crystal  symmetry  system  theory  remark  result  measured
Sc2AlN3  Cmc21  -  PBE  -  theoretical Eg 0.8 eV  -
SnScSbTe4  -  freestanding sheet  LDA  -  unit cell dimension a 4.196 angstrom; vertical distance between the top and bottom atoms 10.65 angstrom  -
Ti-W compound TiW  No. 11  (001) surface, thickness t = 5.1 Å  PBEsol  -  surface energy 2.6 J m-2  -
L11 PtPd  R-3m  (11-20) surface, 6.9 Å film  PBEsol  -  theoretical Eg 0.0 eV  -
Ge2InSbTe5  No. 156  neutral missing germanium atom (v(Ge)) (site 2 of 2), 36-site supercell  r2SCAN  doubtful: the average over energy may be far from the value at the Fermi level itself, and can even change the other way  DOS near EF (about ±0.4 eV) 0.287 states/eV per atom  -
tantalum nitride TaN  No. 194  (10-10) surface, thickness t = 12.5 Å  PBEsol  -  work function 4.5 eV  TaN (phase not stated): work function = 4.3 eV (film, approximate, gate metal)
Ge4SSe3  No. 26  freestanding sheet, 1 layer thick  rev-vdW-DF2  -  E_vac − E_CBM 3.5 eV  -
3R-MoSe2  -  freestanding sheet, thickness of 4 layers  PBE  doubtful  E_vac − E_CBM 3.9 eV  -
osbornite (TiN)  -  (001) surface, thickness t = 8.5 Å  PBEsol  -  DOS near EF (about ±0.2 eV) 0.523 states/eV per atom  -
TaNbW2S4Se4  No. 187  -  r2SCAN+SOC  doubtful: it includes the strain energy of another functional's geometry  formation energy referenced to the P-6m2 phases of NbWS2Se2 and TaWS2Se2 0.005 meV atom⁻¹  -
strontium magnesium selenide SrMgSe2  No. 166  neutral missing magnesium atom (v(Mg)), 28-atom supercell under -1.5% (0001) biaxial strain ({111} of the parent cubic lattice)  PBE+D3(BJ)  -  theoretical widest gap in the density of states around EF 2.329 eV; theoretical energy gap between occupied and unoccupied states 0.000 eV  -
InAl2PAs2  No. 44  (100) surface, thickness t = 8.2 Å  PBE+D3(BJ)  -  VBM depth below vacuum 5.4 eV  -
Cd2HgSeTe2  No. 156  (11-20) surface, thickness t = 6.7 Å  PBE  -  E_vac − E_CBM 4.0 eV  -
manganese titanium selenide MnTiSe3  No. 160  freestanding sheet, thickness of 3 layers  rev-vdW-DF2  not the ground state  avg. NN distance rNN 2.536 angstrom; vertical distance between the top and bottom atoms 24.86 angstrom; mean interlayer d-spacing 9.266 angstrom  -
Hf2SnSiO8  No. 2  -  MACE-MPA-0 (machine-learned potential)  -  formation energy per atom -2.8 eV atom⁻¹  -
Co-Al compound CoAl4  No. 166  (10-11) surface, thickness t = 7.3 Å  PBE  -  avg. NN distance rNN 2.508 angstrom; slab thickness between the outermost nuclei 6.438 angstrom; smallest interatomic separation 2.373 angstrom  -